Calculated properties

Q: What does ωB97M-V//ωB97X-D3(BJ) give for gaseous MoHF2⁻ (quintet, anion of: difluorohydridomolybdenum)?
A: The electronic energy of the triplet relative to the quintet is 0.36 eV.

Q: What does r2SCAN on r2SCAN+rVV10 geometries give for a vacuum-separated HfO2 (110) slab containing 8 cation planes and constructed from the non-centrosymmetric orthorhombic structure (space group Pca2_1) (polar axis ∥ c, double-sided H2O adsorption at 2 per 36 Å² per face) (remark: the same calculation in r2SCAN+rVV10 missed its lab check)?
A: The surface energy (mean of both faces, relative to the crystal and free H2O at 0 K) is 0.08 J/m² and the energy change from the bare film (per H2O taken up, negative if favorable) is -1.984 eV.

Task: estimate the DFT-HSE06 result for N on O's site with added H near the interface of amorphous Al2O3 on bixbyite In2O3(001) (7.2 Å into the bixbyite In2O3 from interface 1) (remark: one site in one model; the passivant doesn't stay bonded at the defect; not checked against measurements).
Answer: binding energy (positive if bound) relative to a free H atom (charge +2 before and after) 3.22 eV and binding energy (positive if bound) relative to a free H atom (charge +1 before and after) 3.73 eV

Q: What does r2SCAN+rVV10 give for wurtzite GaN with 8.33% Sc on the cation sublattice ((0001) film, biaxial strain ε = -2%, one Ga44Sc4N48 quasirandom cell, no domain walls)?
A: The clamped-ion piezoelectric constant e33 is -0.97 C/m², the internal-strain part of the piezoelectric constant e33 is 1.63 C/m² and the clamped-ion elastic constant C33 is 470 GPa.

Task: estimate the r2SCAN+rVV10 result for NH3 adsorbed on TiN(111), with a full layer of O in the places of the next N, and H on one O in three (coverage 1.08 per nm², intact) (remark: an idealized termination).
Answer: deformation energy of the surface 0.20 eV, deformation energy of the adsorbate 0.01 eV, interaction energy of the deformed adsorbate and surface -0.92 eV, nonlocal dispersion term of the adsorption energy -0.13 eV, zero-point energy change on adsorption 0.10 eV and highest harmonic wavenumber of the adsorbate 3609 cm-1

Q: What does HSE06 on r2SCAN+rVV10 geometries give for a freestanding (100)-oriented nonpolar Pbcn Hf0.5Zr0.5O2 thin film with a thickness of 6 cation layers (layered order with alternate Hf and Zr planes, 4.9 × 5.7 × 5.2 Å reference cell for indices, -1.5% biaxial lattice strain, no surface passivation) (remark: this method missed its lab check; it may have no barrier to the lower form; only metastable; the k-mesh can miss a band edge)?
A: The ionisation energy (from the bulk band edge, face with the higher vacuum level) is 9.15 eV and the ionisation energy (from the bulk band edge, face with the lower vacuum level) is 8.67 eV.

Q: What does DFT (LDA) give for wurtzite GaN alloyed with Ca and Hf at 8.33% and 8.33% of the cation sites, respectively ((0001) epitaxial film, +2% biaxial strain, alloy modeled by one Ga40Ca4Hf4N48 SQS) (remark: not checked against measurements)?
A: The lattice constant a is 3.300 Å and the lattice constant c is 5.104 Å.

Q: What does r2SCAN with spin–orbit coupling + Boltzmann transport with a constant mean free path give for Ca2Hg (space group #62) (at the r2SCAN equilibrium geometry, lattice constants ordered b < a < c) (remark: not checked against measurements)?
A: The transverse orbital magnetoresistance Δρ/ρ (averaged over three axes, with field times mean free path at 100 T nm) is 2.9 %, the transverse orbital magnetoresistance Δρ/ρ (averaged over three axes, with field times mean free path at 1000 T nm) is 71 %, the longitudinal orbital magnetoresistance Δρ/ρ (averaged over three axes, with field times mean free path at 100 T nm) is 0.97 % and the longitudinal orbital magnetoresistance Δρ/ρ (averaged over three axes, with field times mean free path at 1000 T nm) is 15 %.

Q: What does harmonic transition-state theory on rev-vdW-DF2 give for ring cleavage of surface-bound cyclo[C(C)CCHC(CC)CHCH] to give the open-chain species CCHC(CC)CHCHCC* on Ru(0001) (remark: this method missed its lab check on barriers)?
A: The log10 of the forward rate constant in s⁻¹ (200 °C) is 2.4, the log10 of the forward rate constant in s⁻¹ (300 °C) is 4.3, the log10 of the forward rate constant in s⁻¹ (400 °C) is 5.8 and the log10 of the backward rate constant in s⁻¹ (300 °C) is 3.0.

Q: What does transition-state theory on ωB97M-V//r2SCAN+rVV10 give for bis(tert-butylimido)bis(dimethylamido)molybdenum adsorbed on β-Si3N4(0001) with 6.0 OH and 6.0 NH per nm² (1.50 nm² cell, gas at 10 Pa) (remark: not checked against measurements; the slab has a lower form)?
A: The log10 of the equilibrium fractional coverage by the intact molecule, ignoring reactions (250 °C) is -6.2.

Q: What does DFT-r2SCAN give for an interstitially incorporated N2 molecule in amorphous gallium-zinc oxide (Ga:Zn molar ratio of 2:1) (0 charge state, N2 molecule, neither N coordinated to a metal cation) (remark: a learned potential made the glass)?
A: The N-N bond length is 1.094 Å, the highest harmonic wavenumber of the defect's atoms, with the host held is 2406 cm-1 and the mean Bader charge of that N is -0.03 e.

Q: What does r2SCAN+rVV10 give for the etch step Cl2(g) → Cl (on a further Si) + Cl (on a further Si), with the surface's Si-Si and Si-Si parted (the first reaction of Cl2 near the Si-Si back bond of (*Si)SiCl3; once the site has reacted with 2 HCl) on mono-H-terminated Si(111), one H per top-layer Si (in-plane supercell area: 1.15 nm2) (remark: this method missed its lab check on barriers; another bond may react more easily)?
A: The activation barrier (from the adsorbed state) is 0.74 eV, the transition-state energy (relative to the separated reactants) is 0.49 eV, the reverse barrier is 1.33 eV and the overall barrier (largest rise from any state to a later one) is 0.74 eV.

Q: What does PBE0-D3(BJ)//ωB97X-D3(BJ) give for the gas-phase dissociative ionization e⁻ + GaMe(OMe)2 → Ga(OMe)2 + CH3⁺ + 2 e⁻ (remark: not checked against measurements)?
A: The thermochemical threshold energy at 0 K is 13.12 eV.

Task: estimate the DFT-HSE06 result for Pd3Tl2S2 (space group R-3m) (r2SCAN structure).
Answer: product ρλ of resistivity and mean free path (constant mean free path, along a) 24.1 ×10⁻¹⁶ Ω m², product ρλ of resistivity and mean free path (constant mean free path, along c) 32.3 ×10⁻¹⁶ Ω m² and product ρλ of resistivity and mean free path (constant mean free path, from the conductivity's mean over directions) 26.3 ×10⁻¹⁶ Ω m²

Task: estimate the HSE06 on r2SCAN geometries result for an O atom (bonded to 1 In and 2 Zn; 3.68 Å from the defect) at interstitial H (charge +1; as a hydroxyl; nearest metals Zn at 2.5 Å, In at 2.6 Å, In at 2.7 Å, In at 3.1 Å and Ga at 3.2 Å) in amorphous indium gallium zinc oxide with an atomic ratio of In:Ga:Zn = 5:1:6 (remark: such values missed their lab check; a learned potential made the glass).
Answer: quadrupole coupling C_Q of ¹⁷O 4.94 MHz

Task: estimate the HSE06 on r2SCAN geometries result for a Ga atom (bonded to 4 O; 3.10 Å from the defect) at interstitial H (charge +1; as a hydroxyl; nearest metals In at 2.5 Å, In at 2.6 Å, In at 2.8 Å, Ga at 3.1 Å and In at 3.1 Å) in amorphous In-Ga-Zn oxide (In:Ga:Zn = 4:1:1) (remark: such values missed their lab check; a learned potential made the glass).
Answer: quadrupole coupling C_Q of ⁷¹Ga 15.9 MHz